Calculated properties

Crystal & Space group & System & Method & Remark & Result \\
\hline
ordered AlP$_{0.6}$As$_{0.4}$ & No. 160 & Sn$_{\mathrm{As}}$ (site 1 of 2), 1 out of 8 & PBE0 & - & calculated widest gap near the Fermi level 0.638 eV; calculated gap between filled and empty levels 0.000 eV \\
LAH & No. 215 & (1 1 0) slab, film 11.3 angstroms in thickness & DFT (r2SCAN) & doubtful: it includes the strain energy of another functional's geometry & surface energy 0.2 J/m² \\
Sc$_{4}$O$_{3}$Se$_{2}$S & No. 5 & (1 0 0) slab, film 8.8 angstroms in thickness & DFT (PBE) & doubtful: the cells may differ in a second way, such as a distortion that only some of them made, so their differences needn't come from the stated change & mean distance to the nearest neighbour 2.167 Å; distance between the film's outermost nuclei 8.970 Å; shortest distance between two atoms 1.982 Å \\
Al$_{2}$NP & No. 160 & (11$\bar{2}$0) slab, film 6.9 angstroms in thickness & hybrid DFT (HSE06) & - & ionization energy 5.7 eV \\